Calculations on a Fe6PdNi5(010) slab in Cmmm (10.6 Å slab) with hybrid DFT (HSE06) (remark: doubtful: it includes the strain energy of another functional's geometry) yield a γ_surf of 2.04 J/m2.